Computed values

Task: estimate the PBE+U result for Rb5Mn2FeO6 (space group I-42d).
Answer: largest spin moment on one atom 4.410 μB

Task: estimate the HSEsol result for VO2 (space group Pnma).
Answer: largest spin moment on one atom 1.070 μB